First-principles data

formula, system, method, remark, result
"La/Nb co-substituted Pca2₁ ZrO₂ (La on 3.12% of cation sites, Nb on 3.12% of cation sites)", "fully relaxed, single Zr₃₀LaNbO₆₄ SQS", r2SCAN+rVV10, -, mean q_B(La) 2.15 e; mean q_B(Zr) 2.69 e; mean q_B(Nb) 2.87 e; mean q_B(O) -1.34 e
"antipolar Pbca phase of HfO₂ with 6.25% of the cations replaced by La, another 6.25% by Y and 3.12% of the O atoms removed for charge compensation", "fully relaxed, single Hf₂₈La₂Y₂O₆₂ SQS", r2SCAN+rVV10, -, mean q_B(La) 2.14 e; mean q_B(Hf) 2.72 e; mean q_B(Y) 2.25 e; mean q_B(O) -1.37 e
charge-compensated La/Al co-doped polar orthorhombic ZrO₂ (Pca2_1) with La on 6.25% and Al on 6.25% of cation sites and vacancies on 3.12% of O sites, "fully relaxed, single Zr₂₈La₂Al₂O₆₂ SQS", r2SCAN+rVV10, the polar phase is strongly distorted, mean q_B(La) 2.15 e; mean q_B(Zr) 2.68 e; mean q_B(Al) 2.58 e; mean q_B(O) -1.36 e
La/Mo co-doped tetragonal HfO₂ (P42/nmc) with 12.5% La and 6.25% Mo on the cation sites, "fully relaxed, single Hf₂₆La₄Mo₂O₆₄ SQS", r2SCAN+rVV10, "the tetragonal cell is distorted, and is tetragonal only on average", mean q_B(La) 2.16 e; mean q_B(Hf) 2.73 e; mean q_B(Mo) 2.85 e; mean q_B(O) -1.33 e
charge-compensated La/Ga co-doped polar orthorhombic ZrO₂ (Pca2_1) with La on 3.12% and Ga on 3.12% of cation sites and vacancies on 1.56% of O sites, "fully relaxed, single Zr₃₀LaGaO₆₃ SQS", r2SCAN+rVV10, -, mean q_B(La) 2.12 e; mean q_B(Zr) 2.69 e; mean q_B(Ga) 1.99 e; mean q_B(O) -1.34 e
charge-compensated La/Sc co-doped polar orthorhombic HfO₂ (Pca2_1) with La on 3.12% and Sc on 3.12% of cation sites and vacancies on 1.56% of O sites, "fully relaxed, single Hf₃₀LaScO₆₃ SQS", r2SCAN+rVV10, -, mean q_B(La) 2.12 e; mean q_B(Hf) 2.73 e; mean q_B(Sc) 2.14 e; mean q_B(O) -1.37 e
HfO₂ with the monoclinic P21/c structure and dual cation substitution by La (6.25%) and Ta (6.25%), "epitaxially strained to the (001) plane of the polar phase at 0% biaxial strain, in its own lowest-energy orientation, single Hf₂₈La₂Ta₂O₆₄ SQS", r2SCAN+rVV10, -, mean q_B(La) 2.14 e; mean q_B(Hf) 2.72 e; mean q_B(Ta) 3.03 e; mean q_B(O) -1.35 e
"La-doped m-Hf₀.₅Zr₀.₅O₂ (P21/c), 6.25 cat% La, with 1.56% compensating O vacancies", "epitaxially strained to the (001) plane of the polar phase at 0% biaxial strain, in its own lowest-energy orientation, single Hf₁₅Zr₁₅La₂O₆₃ SQS", r2SCAN+rVV10, -, mean q_B(La) 2.13 e; mean q_B(Hf) 2.72 e; mean q_B(Zr) 2.67 e; mean q_B(O) -1.35 e
"La-doped m-HfO₂ (P21/c), 6.25 cat% La, with 1.56% compensating O vacancies", "fully relaxed, single Hf₃₀La₂O₆₃ SQS", r2SCAN+rVV10, -, mean q_B(La) 2.13 e; mean q_B(Hf) 2.72 e; mean q_B(O) -1.36 e
"La/Nb co-substituted Pca2₁ Hf₀.₅Zr₀.₅O₂ (La on 12.5% of cation sites, Nb on 12.5% of cation sites)", "fully relaxed, single Hf₁₂Zr₁₂La₄Nb₄O₆₄ SQS", r2SCAN+rVV10, -, mean q_B(La) 2.14 e; mean q_B(Hf) 2.73 e; mean q_B(Zr) 2.69 e; mean q_B(Nb) 2.86 e; mean q_B(O) -1.33 e
La/Nb co-doped tetragonal HfO₂ (P42/nmc) with 6.25% La and 6.25% Nb on the cation sites, "fully relaxed, single Hf₂₈La₂Nb₂O₆₄ SQS", r2SCAN+rVV10, "the tetragonal cell is distorted, and is tetragonal only on average", mean q_B(La) 2.15 e; mean q_B(Hf) 2.74 e; mean q_B(Nb) 2.83 e; mean q_B(O) -1.35 e
HfO₂ with the monoclinic P21/c structure and dual cation substitution by La (12.5%) and Nb (12.5%), "fully relaxed, single Hf₂₄La₄Nb₄O₆₄ SQS", r2SCAN+rVV10, -, mean q_B(La) 2.13 e; mean q_B(Hf) 2.72 e; mean q_B(Nb) 2.86 e; mean q_B(O) -1.33 e